the reaction N2H4* + O* → NH2NH* + OH* on Ru(0001) precovered with 9.8 O per nm², 1.02 nm² cell / harmonic transition-state theory on r²SCAN+rVV10//rev-vdW-DF2 (remark: the same calculation in rev-vdW-DF2 missed its lab check on clean surfaces' barriers; the layer rearranges into a higher form than its reference, and a lower one may exist) / lg(kf/s⁻¹) at 200 °C, site-normalised, unit coverages 6.3 / lg(kf/s⁻¹) at 300 °C, site-normalised, unit coverages 7.4 / lg(kf/s⁻¹) at 400 °C, site-normalised, unit coverages 8.2 / log10 of the reverse rate constant in s⁻¹ at 300 °C, per site at unit coverages 4.9
MoO2Cl2* dissociation to MoO2Cl* + Cl* over the hexagonal MoSi2(10-11) surface with Si termination / harmonic transition-state theory on r²SCAN+rVV10//rev-vdW-DF2 (remark: the same calculation in rev-vdW-DF2 missed its lab check on barriers) / log10 of the forward rate coefficient in s⁻¹ at 200 °C 10.8 / log10 of the forward rate coefficient in s⁻¹ at 300 °C 11.1 / log10 of the forward rate coefficient in s⁻¹ at 400 °C 11.3 / log10 of the reverse rate constant in s⁻¹ at 300 °C, per site at unit coverages 6.7 / log10 of the reaction probability per incident gas molecule at 300 °C 0.0
reaction H2* → 2 H* on Ni/Si-terminated NiSi(111) precovered with 10.4 Si per nm², 1.16 nm² cell / harmonic transition-state theory on RPBE//rev-vdW-DF2 / log10 of the forward rate coefficient in s⁻¹ at 200 °C 6.0 / log10 of the forward rate coefficient in s⁻¹ at 300 °C 6.7 / log10 of the forward rate coefficient in s⁻¹ at 400 °C 7.1 / log10 of the reverse rate constant in s⁻¹ at 300 °C, per site at unit coverages -0.5 / log10 of the reaction probability per incident gas molecule at 300 °C -5.8
the reaction AlH3(N(CH3)3)* → AlH3* + N(CH3)3* on Mo(110) precovered with 10.7 F per nm², 1.12 nm² cell / harmonic transition-state theory on RPBE//rev-vdW-DF2 (remark: the layer rearranges into a higher form than its reference, and a lower one may exist; an adsorbed state may be short-lived; it may split as it lands; the layer has a lower arrangement that the search missed; the barrier may be too high, as the path starts above the reactants' lowest state; only an estimate, as no saddle converged; may be too fast, as any rise to the separated fragments isn't counted) / log10 of the forward rate coefficient in s⁻¹ at 200 °C -5.5 / log10 of the forward rate coefficient in s⁻¹ at 300 °C -2.2 / log10 of the forward rate coefficient in s⁻¹ at 400 °C 0.1
the reaction Ru(dmbd)* → Ru* + dmbd* on Al-terminated RuAl(100), dmbd: 2,3-dimethylbutadiene / harmonic transition-state theory on RPBE//rev-vdW-DF2 (remark: DFT didn't follow the whole path) / log10 of the forward rate coefficient in s⁻¹ at 200 °C -3.1 / log10 of the forward rate coefficient in s⁻¹ at 300 °C -0.5 / log10 of the forward rate coefficient in s⁻¹ at 400 °C 1.3 / log10 of the reverse rate constant in s⁻¹ at 300 °C, per site at unit coverages 5.7
dissociation of adsorbed HfNF into adsorbed HfF and N on Hf/N-terminated HfN(100) / harmonic transition-state theory on r²SCAN+rVV10//rev-vdW-DF2 (remark: the same calculation in rev-vdW-DF2 missed its lab check on barriers; the saddle has no imaginary mode on a rigid slab; the program warned about an electronic state) / log10 of the forward rate coefficient in s⁻¹ at 200 °C -22.5 / log10 of the forward rate coefficient in s⁻¹ at 300 °C -16.2 / log10 of the forward rate coefficient in s⁻¹ at 400 °C -11.8
CH3CHO* → CH3CO* + H* on Ir(111) / harmonic transition-state theory on rev-vdW-DF2 (remark: this method missed its lab check on barriers; the saddle is mainly another motion than the bond's breaking) / log10 of the forward rate coefficient in s⁻¹ at 200 °C 11.6 / log10 of the forward rate coefficient in s⁻¹ at 300 °C 11.8 / log10 of the forward rate coefficient in s⁻¹ at 400 °C 12.0 / log10 of the reverse rate constant in s⁻¹ at 300 °C, per site at unit coverages 2.5 / log10 of the reaction probability per incident gas molecule at 300 °C 0.0
CH3N(CH3)CH2CHN(CH2)CH3(a) → CH3N(CH3)CH2CN(CH2)CH3(a) + H(a) on CoAl(110)-Al/Co / harmonic transition-state theory on RPBE//rev-vdW-DF2 / log10 of the forward rate coefficient in s⁻¹ at 200 °C 7.0 / log10 of the forward rate coefficient in s⁻¹ at 300 °C 8.1 / log10 of the forward rate coefficient in s⁻¹ at 400 °C 8.9 / log10 of the reverse rate constant in s⁻¹ at 300 °C, per site at unit coverages 3.2
the reaction SiFCH3* → CH3* + SiF* on Si-terminated NbSi2(10-12) / harmonic transition-state theory on optB88-vdW//rev-vdW-DF2 (remark: the same calculation in rev-vdW-DF2 missed its lab check on barriers) / log10 of the forward rate coefficient in s⁻¹ at 200 °C 2.0 / log10 of the forward rate coefficient in s⁻¹ at 300 °C 3.7 / log10 of the forward rate coefficient in s⁻¹ at 400 °C 4.9 / log10 of the reverse rate constant in s⁻¹ at 300 °C, per site at unit coverages 1.4
the reaction TiBr3* → TiBr2* + Br* on N/Ti-terminated TiN(100) / harmonic transition-state theory on optB88-vdW//rev-vdW-DF2 (remark: the same calculation in rev-vdW-DF2 missed its lab check on barriers) / log10 of the forward rate coefficient in s⁻¹ at 200 °C 5.2 / log10 of the forward rate coefficient in s⁻¹ at 300 °C 6.5 / log10 of the forward rate coefficient in s⁻¹ at 400 °C 7.4 / log10 of the reverse rate constant in s⁻¹ at 300 °C, per site at unit coverages 9.9
reaction CF3C(O)2CHC(CF3)O* → hfac* + O* on Rh(211), hfac: hexafluoroacetylacetonate / harmonic transition-state theory on rev-vdW-DF2 (remark: this method missed its lab check on barriers) / log10 of the forward rate coefficient in s⁻¹ at 200 °C 9.5 / log10 of the forward rate coefficient in s⁻¹ at 300 °C 10.3 / log10 of the forward rate coefficient in s⁻¹ at 400 °C 10.8 / log10 of the reverse rate constant in s⁻¹ at 300 °C, per site at unit coverages 2.0
cyclo[CH(SiI3)CHCHCHCH](ads) → C5H5(ads) + SiI3(ads) over Si-terminated TaSi2 (10-12) / harmonic transition-state theory on RPBE//rev-vdW-DF2 (remark: the reactant is unbound in this method, so this means little) / log10 of the forward rate coefficient in s⁻¹ at 200 °C 3.6 / log10 of the forward rate coefficient in s⁻¹ at 300 °C 5.5 / log10 of the forward rate coefficient in s⁻¹ at 400 °C 6.8
the reaction CH3C(C)NCHCHN* → CH3CC* + NCHCHN* on Al/Ni-terminated NiAl(110) / harmonic transition-state theory on RPBE//rev-vdW-DF2 / log10 of the forward rate coefficient in s⁻¹ at 200 °C 2.8 / log10 of the forward rate coefficient in s⁻¹ at 300 °C 4.6 / log10 of the forward rate coefficient in s⁻¹ at 400 °C 5.9 / log10 of the reverse rate constant in s⁻¹ at 300 °C, per site at unit coverages 3.7
SiH2I2* -> SiH2I* + I* on RhSi(011) with the MnP structure, Si-terminated, in the b < a < c setting / harmonic transition-state theory on rev-vdW-DF2 (remark: this method missed its lab check on barriers; it probably has a faster way to split) / log10 of the forward rate coefficient in s⁻¹ at 200 °C 7.8 / log10 of the forward rate coefficient in s⁻¹ at 300 °C 8.7 / log10 of the forward rate coefficient in s⁻¹ at 400 °C 9.3 / log10 of the reverse rate constant in s⁻¹ at 300 °C, per site at unit coverages -5.3 / log10 of the reaction probability per incident gas molecule at 300 °C -1.7
surface reaction CH2NH(a) → CH2(a) + NH(a) over Si-terminated IrSi(011) (axes b < a < c) / harmonic transition-state theory on RPBE//rev-vdW-DF2 / log10 of the forward rate coefficient in s⁻¹ at 200 °C -3.2 / log10 of the forward rate coefficient in s⁻¹ at 300 °C -0.2 / log10 of the forward rate coefficient in s⁻¹ at 400 °C 1.9 / log10 of the reverse rate constant in s⁻¹ at 300 °C, per site at unit coverages 4.1 / log10 of the reaction probability per incident gas molecule at 300 °C -10.5
the reaction SiHOCH(CH3)2* → SiOCH(CH3)2* + H* on Si-terminated C54-TiSi2(111) / harmonic transition-state theory on optB88-vdW//rev-vdW-DF2 (remark: the same calculation in rev-vdW-DF2 missed its lab check on barriers) / log10 of the forward rate coefficient in s⁻¹ at 200 °C 6.5 / log10 of the forward rate coefficient in s⁻¹ at 300 °C 7.6 / log10 of the forward rate coefficient in s⁻¹ at 400 °C 8.5 / log10 of the reverse rate constant in s⁻¹ at 300 °C, per site at unit coverages 9.4
Al(CH3)Br2(ads) → AlBr2(ads) + CH3(ads) on γ-TiAl(110) with Al termination / harmonic transition-state theory on rev-vdW-DF2 (remark: this method missed its lab check on barriers) / log10 of the forward rate coefficient in s⁻¹ at 200 °C 8.9 / log10 of the forward rate coefficient in s⁻¹ at 300 °C 9.5 / log10 of the forward rate coefficient in s⁻¹ at 400 °C 9.9 / log10 of the reverse rate constant in s⁻¹ at 300 °C, per site at unit coverages 11.0 / log10 of the reaction probability per incident gas molecule at 300 °C 0.0
reaction MoH2(Cp)* → MoH2* + (Cp)* on Mo/N-terminated β-Mo2N(001) / harmonic transition-state theory on r²SCAN+rVV10//rev-vdW-DF2 (remark: the same calculation in rev-vdW-DF2 missed its lab check on barriers; no saddle, and the path may rise further) / log10 of the forward rate coefficient in s⁻¹ at 200 °C -1.7 / log10 of the forward rate coefficient in s⁻¹ at 300 °C 0.8 / log10 of the forward rate coefficient in s⁻¹ at 400 °C 2.6 / log10 of the reverse rate constant in s⁻¹ at 300 °C, per site at unit coverages 6.8
Ir(CO)* → Ir* + CO* on the Al/Ir-terminated (110) surface of IrAl / harmonic transition-state theory on r²SCAN+rVV10//rev-vdW-DF2 (remark: the same calculation in rev-vdW-DF2 missed its lab check on barriers) / log10 of the forward rate coefficient in s⁻¹ at 200 °C 6.0 / log10 of the forward rate coefficient in s⁻¹ at 300 °C 7.2 / log10 of the forward rate coefficient in s⁻¹ at 400 °C 8.0 / log10 of the reverse rate constant in s⁻¹ at 300 °C, per site at unit coverages 8.5
CH3NH* → CH3N* + H* step on the Si-terminated PtSi(011) slab (axes b < a < c) / harmonic transition-state theory on RPBE//rev-vdW-DF2 / log10 of the forward rate coefficient in s⁻¹ at 200 °C -5.5 / log10 of the forward rate coefficient in s⁻¹ at 300 °C -2.3 / log10 of the forward rate coefficient in s⁻¹ at 400 °C -0.1
AlBrCl3(a) → AlCl3(a) + Br(a) on Al3Sc(111)-Al/Sc / harmonic transition-state theory on RPBE//rev-vdW-DF2 / log10 of the forward rate coefficient in s⁻¹ at 200 °C 9.0 / log10 of the forward rate coefficient in s⁻¹ at 300 °C 9.6 / log10 of the forward rate coefficient in s⁻¹ at 400 °C 10.0 / log10 of the reverse rate constant in s⁻¹ at 300 °C, per site at unit coverages 4.5
reaction Co(tmeda)Cl2* + Si* → Co(tmeda)Cl* + SiCl* on Co/Si-terminated CoSi(100), tmeda: tetramethylethylenediamine / harmonic transition-state theory on optB88-vdW//rev-vdW-DF2 (remark: the same calculation in rev-vdW-DF2 missed its lab check on barriers) / lg(kf/s⁻¹) at 200 °C, site-normalised, unit coverages 8.8 / lg(kf/s⁻¹) at 300 °C, site-normalised, unit coverages 9.5 / lg(kf/s⁻¹) at 400 °C, site-normalised, unit coverages 10.0 / log10 of the reverse rate constant in s⁻¹ at 300 °C, per site at unit coverages 11.1
formation of Al(CH3)* and CH3CH(CH2)CH3* from Al(CH3CH(CH2)CH3)(CH3)* on the Al3Ti(110) surface terminated by aluminum / harmonic transition-state theory on rev-vdW-DF2 (remark: this method missed its lab check on barriers; no saddle, as the path falls straight to the products) / log10 of the forward rate coefficient in s⁻¹ at 200 °C 12.6 / log10 of the forward rate coefficient in s⁻¹ at 300 °C 12.6 / log10 of the forward rate coefficient in s⁻¹ at 400 °C 12.6 / log10 of the reverse rate constant in s⁻¹ at 300 °C, per site at unit coverages 11.7
the reaction CH3C(CH3)N* + O* → CH3C(CH2)N* + OH* on Co(0001) / harmonic transition-state theory on r²SCAN+rVV10//rev-vdW-DF2 (remark: the same calculation in rev-vdW-DF2 missed its lab check on barriers) / lg(kf/s⁻¹) at 200 °C, site-normalised, unit coverages 4.2 / lg(kf/s⁻¹) at 300 °C, site-normalised, unit coverages 5.7 / lg(kf/s⁻¹) at 400 °C, site-normalised, unit coverages 6.7 / log10 of the reverse rate constant in s⁻¹ at 300 °C, per site at unit coverages 4.8
reaction Ta((CH3)3CN)(N(CH3)2)(NH)* → Ta((CH3)3CN)(N(CH3)2)* + NH* on N-terminated ε-TaN(10-11) / harmonic transition-state theory on rev-vdW-DF2 (remark: this method missed its lab check on barriers) / log10 of the forward rate coefficient in s⁻¹ at 200 °C 2.2 / log10 of the forward rate coefficient in s⁻¹ at 300 °C 4.0 / log10 of the forward rate coefficient in s⁻¹ at 400 °C 5.3 / log10 of the reverse rate constant in s⁻¹ at 300 °C, per site at unit coverages 5.8
the reaction NiO(Cp)* → Ni(Cp)* + O* on Ni(111) / harmonic transition-state theory on optB88-vdW//rev-vdW-DF2 (remark: the same calculation in rev-vdW-DF2 missed its lab check on barriers) / log10 of the forward rate coefficient in s⁻¹ at 200 °C 10.5 / log10 of the forward rate coefficient in s⁻¹ at 300 °C 11.1 / log10 of the forward rate coefficient in s⁻¹ at 400 °C 11.4 / log10 of the reverse rate constant in s⁻¹ at 300 °C, per site at unit coverages 9.5
dissociation of C2H5* into C2H4* and H* on the Al-terminated θ-CuAl2(001) surface precovered with 10.9 N atoms/nm², 1.46 nm² cell / harmonic transition-state theory on rev-vdW-DF2 (remark: this method missed its lab check on clean surfaces' barriers; the surface itself rearranges; may include a further rebuilding of the surface) / log10 of the forward rate coefficient in s⁻¹ at 200 °C -1.8 / log10 of the forward rate coefficient in s⁻¹ at 300 °C 0.7 / log10 of the forward rate coefficient in s⁻¹ at 400 °C 2.5 / log10 of the reverse rate constant in s⁻¹ at 300 °C, per site at unit coverages 9.7